1. two-atom system of uncharged Ni and Os in free space, lowest-lying state found, central collision (b = 0), energy in the centre-of-mass frame: scalar-relativistic CCSD(T) (remark: not checked against measurements; lacks spin-orbit coupling, which matters here; less sure, as one determinant describes the pair poorly) minimum interatomic separation R$_{min}$ in a collision at 1 eV 1.762 Å, minimum interatomic separation R$_{min}$ in a collision at 3 eV 1.675 Å, minimum interatomic separation R$_{min}$ in a collision at 10 eV 1.506 Å
2. two-atom system of uncharged Cr and La in free space, lowest-lying state found, central collision (b = 0), energy in the centre-of-mass frame: scalar-relativistic PBE0 (remark: not checked against measurements) minimum interatomic separation R$_{min}$ in a collision at 1 eV 1.826 Å, minimum interatomic separation R$_{min}$ in a collision at 3 eV 1.715 Å, minimum interatomic separation R$_{min}$ in a collision at 10 eV 1.540 Å, minimum interatomic separation R$_{min}$ in a collision at 30 eV 1.330 Å, minimum interatomic separation R$_{min}$ in a collision at 100 eV 1.076 Å, minimum interatomic separation R$_{min}$ in a collision at 300 eV 0.853 Å
3. an isolated pair of neutral Os and Bi atoms, lowest electronic state found, head-on collision, by centre-of-mass energy: scalar-relativistic LDA (remark: not checked against measurements) minimum interatomic separation R$_{min}$ in a collision at 300 eV 1.047 Å, minimum interatomic separation R$_{min}$ in a collision at 1000 eV 0.795 Å, minimum interatomic separation R$_{min}$ in a collision at 3000 eV 0.598 Å
4. two-atom system of uncharged K and Bi in free space, lowest-lying state found, central collision (b = 0), energy in the centre-of-mass frame: scalar-relativistic r2SCAN (remark: not checked against measurements; lacks spin-orbit coupling, which matters here) minimum interatomic separation R$_{min}$ in a collision at 1 eV 2.415 Å, minimum interatomic separation R$_{min}$ in a collision at 3 eV 2.185 Å, minimum interatomic separation R$_{min}$ in a collision at 10 eV 1.824 Å, minimum interatomic separation R$_{min}$ in a collision at 30 eV 1.514 Å, minimum interatomic separation R$_{min}$ in a collision at 100 eV 1.184 Å
5. two-atom system of uncharged Ta and Os in free space, lowest-lying state found, central collision (b = 0), energy in the centre-of-mass frame: scalar-relativistic LDA (remark: not checked against measurements; lacks spin-orbit coupling, which matters here) minimum interatomic separation R$_{min}$ in a collision at 1 eV 1.610 Å, minimum interatomic separation R$_{min}$ in a collision at 3 eV 1.580 Å, minimum interatomic separation R$_{min}$ in a collision at 10 eV 1.506 Å, minimum interatomic separation R$_{min}$ in a collision at 30 eV 1.378 Å, minimum interatomic separation R$_{min}$ in a collision at 100 eV 1.181 Å
6. an isolated pair of neutral N and Ta atoms, lowest electronic state found, head-on collision, by centre-of-mass energy: scalar-relativistic ωB97M-V (remark: not checked against measurements) minimum interatomic separation R$_{min}$ in a collision at 300 eV 0.658 Å, minimum interatomic separation R$_{min}$ in a collision at 1000 eV 0.4573 Å, minimum interatomic separation R$_{min}$ in a collision at 3000 eV 0.3081 Å
7. two-atom system of uncharged B and Cl in free space, lowest-lying state found, central collision (b = 0), energy in the centre-of-mass frame: scalar-relativistic ωB97M-V (remark: not checked against measurements) minimum interatomic separation R$_{min}$ in a collision at 1 eV 1.239 Å, minimum interatomic separation R$_{min}$ in a collision at 3 eV 1.197 Å, minimum interatomic separation R$_{min}$ in a collision at 10 eV 1.095 Å, minimum interatomic separation R$_{min}$ in a collision at 30 eV 0.940 Å, minimum interatomic separation R$_{min}$ in a collision at 100 eV 0.705 Å, minimum interatomic separation R$_{min}$ in a collision at 300 eV 0.4698 Å
8. two-atom system of uncharged N and Ni in free space, lowest-lying state found, central collision (b = 0), energy in the centre-of-mass frame: scalar-relativistic LDA (remark: not checked against measurements) minimum interatomic separation R$_{min}$ in a collision at 1 eV 1.196 Å, minimum interatomic separation R$_{min}$ in a collision at 3 eV 1.154 Å, minimum interatomic separation R$_{min}$ in a collision at 10 eV 1.054 Å, minimum interatomic separation R$_{min}$ in a collision at 30 eV 0.904 Å, minimum interatomic separation R$_{min}$ in a collision at 100 eV 0.705 Å, minimum interatomic separation R$_{min}$ in a collision at 300 eV 0.536 Å
9. an isolated pair of neutral Pd and Pt atoms, lowest electronic state found, head-on collision, by centre-of-mass energy: scalar-relativistic Hartree-Fock (remark: not checked against measurements; lacks spin-orbit coupling, which matters here) minimum interatomic separation R$_{min}$ in a collision at 1 eV 2.120 Å, minimum interatomic separation R$_{min}$ in a collision at 3 eV 1.981 Å, minimum interatomic separation R$_{min}$ in a collision at 10 eV 1.738 Å, minimum interatomic separation R$_{min}$ in a collision at 30 eV 1.494 Å, minimum interatomic separation R$_{min}$ in a collision at 100 eV 1.215 Å
10. two-atom system of uncharged Ar and Br in free space, lowest-lying state found, central collision (b = 0), energy in the centre-of-mass frame: scalar-relativistic LDA (remark: not checked against measurements) minimum interatomic separation R$_{min}$ in a collision at 1 eV 2.183 Å, minimum interatomic separation R$_{min}$ in a collision at 3 eV 1.956 Å, minimum interatomic separation R$_{min}$ in a collision at 10 eV 1.651 Å, minimum interatomic separation R$_{min}$ in a collision at 30 eV 1.344 Å, minimum interatomic separation R$_{min}$ in a collision at 100 eV 1.047 Å, minimum interatomic separation R$_{min}$ in a collision at 300 eV 0.776 Å
11. an isolated pair of neutral P and Ar atoms, lowest electronic state found, head-on collision, by centre-of-mass energy: scalar-relativistic CCSD(T) (remark: not checked against measurements) minimum interatomic separation R$_{min}$ in a collision at 1 eV 2.478 Å, minimum interatomic separation R$_{min}$ in a collision at 3 eV 1.956 Å, minimum interatomic separation R$_{min}$ in a collision at 10 eV 1.521 Å, minimum interatomic separation R$_{min}$ in a collision at 30 eV 1.241 Å, minimum interatomic separation R$_{min}$ in a collision at 100 eV 0.955 Å, minimum interatomic separation R$_{min}$ in a collision at 300 eV 0.669 Å
12. two-atom system of uncharged Be and Au in free space, lowest-lying state found, central collision (b = 0), energy in the centre-of-mass frame: scalar-relativistic Hartree-Fock (remark: not checked against measurements) minimum interatomic separation R$_{min}$ in a collision at 1000 eV 0.3971 Å, minimum interatomic separation R$_{min}$ in a collision at 3000 eV 0.254 Å
13. two-atom system of uncharged Ge and La in free space, lowest-lying state found, central collision (b = 0), energy in the centre-of-mass frame: scalar-relativistic CCSD(T) (remark: not checked against measurements) minimum interatomic separation R$_{min}$ in a collision at 1 eV 2.007 Å, minimum interatomic separation R$_{min}$ in a collision at 3 eV 1.909 Å, minimum interatomic separation R$_{min}$ in a collision at 100 eV 1.178 Å, minimum interatomic separation R$_{min}$ in a collision at 300 eV 0.911 Å, minimum interatomic separation R$_{min}$ in a collision at 1000 eV 0.668 Å, minimum interatomic separation R$_{min}$ in a collision at 3000 eV 0.4721 Å
14. an isolated pair of neutral N and Ga atoms, lowest electronic state found, head-on collision, by centre-of-mass energy: scalar-relativistic CCSD(T) (remark: not checked against measurements) minimum interatomic separation R$_{min}$ in a collision at 1000 eV 0.3796 Å, minimum interatomic separation R$_{min}$ in a collision at 3000 eV 0.2354 Å
15. an isolated pair of neutral Li and Sc atoms, lowest electronic state found, head-on collision, by centre-of-mass energy: scalar-relativistic MP2 (remark: not checked against measurements) minimum interatomic separation R$_{min}$ in a collision at 1000 eV 0.2513 Å, minimum interatomic separation R$_{min}$ in a collision at 3000 eV 0.1353 Å
16. two-atom system of uncharged Sr and Hf in free space, lowest-lying state found, central collision (b = 0), energy in the centre-of-mass frame: scalar-relativistic r2SCAN (remark: not checked against measurements) minimum interatomic separation R$_{min}$ in a collision at 300 eV 0.934 Å, minimum interatomic separation R$_{min}$ in a collision at 1000 eV 0.689 Å, minimum interatomic separation R$_{min}$ in a collision at 3000 eV 0.510 Å
17. an isolated pair of neutral H and Ca atoms, lowest electronic state found, head-on collision, by centre-of-mass energy: scalar-relativistic r2SCAN (remark: not checked against measurements) minimum interatomic separation R$_{min}$ in a collision at 1 eV 1.288 Å, minimum interatomic separation R$_{min}$ in a collision at 3 eV 1.164 Å, minimum interatomic separation R$_{min}$ in a collision at 10 eV 0.925 Å, minimum interatomic separation R$_{min}$ in a collision at 30 eV 0.671 Å, minimum interatomic separation R$_{min}$ in a collision at 100 eV 0.4431 Å, minimum interatomic separation R$_{min}$ in a collision at 300 eV 0.272 Å
18. two-atom system of uncharged Mg and La in free space, lowest-lying state found, central collision (b = 0), energy in the centre-of-mass frame: scalar-relativistic r2SCAN (remark: not checked against measurements) minimum interatomic separation R$_{min}$ in a collision at 300 eV 0.778 Å, minimum interatomic separation R$_{min}$ in a collision at 1000 eV 0.538 Å, minimum interatomic separation R$_{min}$ in a collision at 3000 eV 0.3623 Å
19. an isolated pair of neutral Co and Zr atoms, lowest electronic state found, head-on collision, by centre-of-mass energy: scalar-relativistic MP2 (remark: not checked against measurements) minimum interatomic separation R$_{min}$ in a collision at 300 eV 0.794 Å, minimum interatomic separation R$_{min}$ in a collision at 1000 eV 0.595 Å, minimum interatomic separation R$_{min}$ in a collision at 3000 eV 0.4144 Å
20. an isolated pair of neutral Se and Ag atoms, lowest electronic state found, head-on collision, by centre-of-mass energy: scalar-relativistic LDA (remark: not checked against measurements) minimum interatomic separation R$_{min}$ in a collision at 1000 eV 0.645 Å, minimum interatomic separation R$_{min}$ in a collision at 3000 eV 0.4628 Å
21. two-atom system of uncharged Zn and Ga in free space, lowest-lying state found, central collision (b = 0), energy in the centre-of-mass frame: scalar-relativistic ωB97M-V (remark: not checked against measurements) minimum interatomic separation R$_{min}$ in a collision at 1000 eV 0.562 Å, minimum interatomic separation R$_{min}$ in a collision at 3000 eV 0.3927 Å
22. an isolated pair of neutral Ti and Mo atoms, lowest electronic state found, head-on collision, by centre-of-mass energy: scalar-relativistic MP2 (remark: not checked against measurements; far from CCSD(T), as second order isn't enough) minimum interatomic separation R$_{min}$ in a collision at 1 eV 1.456 Å, minimum interatomic separation R$_{min}$ in a collision at 3 eV 1.424 Å, minimum interatomic separation R$_{min}$ in a collision at 10 eV 1.341 Å, minimum interatomic separation R$_{min}$ in a collision at 30 eV 1.205 Å
23. an isolated pair of neutral C and Al atoms, lowest electronic state found, head-on collision, by centre-of-mass energy: scalar-relativistic LDA (remark: not checked against measurements) minimum interatomic separation R$_{min}$ in a collision at 1 eV 1.370 Å, minimum interatomic separation R$_{min}$ in a collision at 3 eV 1.306 Å, minimum interatomic separation R$_{min}$ in a collision at 10 eV 1.157 Å, minimum interatomic separation R$_{min}$ in a collision at 30 eV 0.926 Å, minimum interatomic separation R$_{min}$ in a collision at 100 eV 0.652 Å, minimum interatomic separation R$_{min}$ in a collision at 300 eV 0.456 Å
24. an isolated pair of neutral Y and Tl atoms, lowest electronic state found, head-on collision, by centre-of-mass energy: scalar-relativistic MP2 (remark: not checked against measurements; lacks spin-orbit coupling, which matters here; less sure, as one determinant describes the pair poorly) minimum interatomic separation R$_{min}$ in a collision at 1 eV 2.307 Å, minimum interatomic separation R$_{min}$ in a collision at 3 eV 2.135 Å
25. two-atom system of uncharged Xe and Ir in free space, lowest-lying state found, central collision (b = 0), energy in the centre-of-mass frame: scalar-relativistic CCSD(T) (remark: not checked against measurements) minimum interatomic separation R$_{min}$ in a collision at 300 eV 1.029 Å, minimum interatomic separation R$_{min}$ in a collision at 1000 eV 0.769 Å, minimum interatomic separation R$_{min}$ in a collision at 3000 eV 0.566 Å
26. two-atom system of uncharged Xe and Hg in free space, lowest-lying state found, central collision (b = 0), energy in the centre-of-mass frame: scalar-relativistic LDA (remark: not checked against measurements) minimum interatomic separation R$_{min}$ in a collision at 1 eV 2.583 Å, minimum interatomic separation R$_{min}$ in a collision at 3 eV 2.273 Å, minimum interatomic separation R$_{min}$ in a collision at 10 eV 1.921 Å, minimum interatomic separation R$_{min}$ in a collision at 30 eV 1.615 Å, minimum interatomic separation R$_{min}$ in a collision at 100 eV 1.303 Å, minimum interatomic separation R$_{min}$ in a collision at 300 eV 1.044 Å
27. an isolated pair of neutral Cu and La atoms, lowest electronic state found, head-on collision, by centre-of-mass energy: scalar-relativistic CCSD(T) (remark: not checked against measurements) minimum interatomic separation R$_{min}$ in a collision at 100 eV 1.091 Å, minimum interatomic separation R$_{min}$ in a collision at 300 eV 0.871 Å, minimum interatomic separation R$_{min}$ in a collision at 1000 eV 0.643 Å, minimum interatomic separation R$_{min}$ in a collision at 3000 eV 0.4593 Å
28. two-atom system of uncharged N and Ti in free space, lowest-lying state found, central collision (b = 0), energy in the centre-of-mass frame: scalar-relativistic MP2 (remark: not checked against measurements) minimum interatomic separation R$_{min}$ in a collision at 1 eV 1.187 Å, minimum interatomic separation R$_{min}$ in a collision at 3 eV 1.148 Å, minimum interatomic separation R$_{min}$ in a collision at 10 eV 1.052 Å, minimum interatomic separation R$_{min}$ in a collision at 30 eV 0.909 Å, minimum interatomic separation R$_{min}$ in a collision at 100 eV 0.722 Å, minimum interatomic separation R$_{min}$ in a collision at 300 eV 0.542 Å
29. two-atom system of uncharged Li and Ta in free space, lowest-lying state found, central collision (b = 0), energy in the centre-of-mass frame: scalar-relativistic MP2 (remark: not checked against measurements) minimum interatomic separation R$_{min}$ in a collision at 300 eV 0.529 Å, minimum interatomic separation R$_{min}$ in a collision at 1000 eV 0.3466 Å, minimum interatomic separation R$_{min}$ in a collision at 3000 eV 0.2181 Å
30. two-atom system of uncharged Be and Sb in free space, lowest-lying state found, central collision (b = 0), energy in the centre-of-mass frame: scalar-relativistic r2SCAN (remark: not checked against measurements) minimum interatomic separation R$_{min}$ in a collision at 1 eV 1.748 Å, minimum interatomic separation R$_{min}$ in a collision at 3 eV 1.622 Å, minimum interatomic separation R$_{min}$ in a collision at 10 eV 1.387 Å, minimum interatomic separation R$_{min}$ in a collision at 30 eV 1.099 Å, minimum interatomic separation R$_{min}$ in a collision at 100 eV 0.809 Å, minimum interatomic separation R$_{min}$ in a collision at 300 eV 0.587 Å
31. two-atom system of uncharged Ne and Ti in free space, lowest-lying state found, central collision (b = 0), energy in the centre-of-mass frame: scalar-relativistic CCSD(T) (remark: not checked against measurements) minimum interatomic separation R$_{min}$ in a collision at 1000 eV 0.3976 Å, minimum interatomic separation R$_{min}$ in a collision at 3000 eV 0.2442 Å
32. two-atom system of uncharged B and V in free space, lowest-lying state found, central collision (b = 0), energy in the centre-of-mass frame: scalar-relativistic ωB97M-V (remark: not checked against measurements) minimum interatomic separation R$_{min}$ in a collision at 1000 eV 0.3083 Å, minimum interatomic separation R$_{min}$ in a collision at 3000 eV 0.1852 Å